Computed values

| formula | space group | system | method | result |
|---|---|---|---|---|
| orthorhombic W2MoSi6 | Fmmm, no. 69 | chromium-for-tungsten substitution, 1 in 6 | PBE | a-axis length 4.542 Å; unit-cell edge length b 7.838 Å; lattice constant c 13.63 Å; mean dopant-site bond length (CN = 10) 2.584 Å; ΔV_atom/V_atom -1.214 % |
| orthorhombic ScBi3O4Se2 | Amm2, no. 38 | - | PBEsol | mean separation ⟨d⟩ between scandium and its 4 closest neighbors 2.078 Å |